{"compound": "ZrGeO4(001) with a Pt5Se4(001) overlayer", "method": "r²SCAN+rVV10", "remark": "this method failed a lab check: work of separation", "W_sep [J m⁻²]": 0.47}
{"compound": "AlGaAs2(100) [zincblende (110)] with a Bi2O2Se(103) overlayer", "method": "r²SCAN+rVV10", "W_sep [J m⁻²]": 1.22, "shortest film–substrate distance [angstrom]": 1.73, "dipole potential step across the interface [eV]": -0.64}